Calculated properties

Compound  System  Theory  Remark  Te 3d XPS chemical shift vs. Te on the Si site (q = +2) [eV]
Si-I  Te_Si-N_Si, charge +1, atom: Te with 3 Si at 2.57 Å and 1 N at 3.11 Å, part of the defect  PBEsol ΔSCF on r2SCAN geometries  such values missed their lab check, which had only other elements; one k-point can split like atoms by about 0.3 eV  -0.93